{"formula": "near-interface V_O, amorphous Al₂O₃ on 1L WSe₂", "case": "interface 2, 5.5 Å into a-Al₂O₃, site CN = 3 (Al), εF at VBM of ML-WSe₂, μ set by the O₂ molecule", "xc": "HSE06+D3(BJ)", "remark": "one site in one model; includes a wider rearrangement of the stack; an unsure charge correction; a lower structure may be missing; not checked against measurements", "E^f (q = +2) [eV]": 3.30}
{"formula": "4H-SiC", "case": "As-Mg pair (As(Si)–Mg(Si)), 4H polytype, charge 0, spin 1/2, on the quasi-cubic site of Si and the quasi-cubic site of Si, about C1 symmetry, nucleus: C with 3 Si at 1.85 to 1.87 Å and 1 Mg at 2.17 Å, with the most spin", "xc": "HSE06 hybrid DFT", "smallest-magnitude principal component of the carbon-13 HFC tensor [MHz]": -4.96, "principal ¹³C hyperfine coupling constant of intermediate magnitude [MHz]": -5.04, "principal ¹³C hyperfine coupling constant of largest magnitude [MHz]": 154, "core spin-polarisation contribution to the ¹³C Fermi contact term [MHz]": -60.9}